Q: What does r2SCAN+rVV10 give for monoclinic (P21/c) Hf0.25Zr0.75O2 with Mg on 6.25% of the cation sites and compensating vacancies on 3.12% of the O sites (stress-free, one quasi-random Zr23Hf7Mg2O62 cell)?
A: The mean Born charge of magnesium is 2.25 e, the mean Born charge of zirconium is 5.20 e, the mean Born charge of hafnium is 5.13 e and the mean Born charge of oxygen is -2.58 e.